{"compound": "the reaction AlH(CH3)2* → AlH(CH3)* + CH3* on Al/Ni-terminated NiAl(110) precovered with 2.4 acac per nm²", "system": "1.64 nm² cell, acac: acetylacetonate", "method": "rev-vdW-DF2", "remark": "this method puts whole depositions too far uphill; an adsorbed state may be short-lived", "energy change of the surface reaction, each species adsorbed on its own [eV]": -0.36}